1. Sr3SeF3 in R-3: r²SCAN m$_{h}$ (∥ ab) 3.3 m_0, hole eff. mass (c direction) 6.2 m_0
2. RbGaSi3O8 in P-1: r²SCAN hole mass 3° off [111] 3.5 m_0, hole mass 17° off [1$\bar{1}$$\bar{1}$] 27 m_0
3. C11H19N4O4P in P-1: r2SCAN+rVV10 hole mass 14° off the ab-plane normal 28 m_0
4. Li$_{2}$CuHfO$_{4}$ (lithium copper hafnium oxide) in I$\bar{4}$m2, No. 119: r²SCAN m$_{h}$ (∥ ab) 3.7 m_0, hole eff. mass (c direction) 4.3 m_0